Computed values

## Ca2Ni2Ge3 in #63
r²SCAN results
average Ca Bader charge: 1.34 e
average Ni Bader charge: -0.29 e
average Ge Bader charge: -0.70 e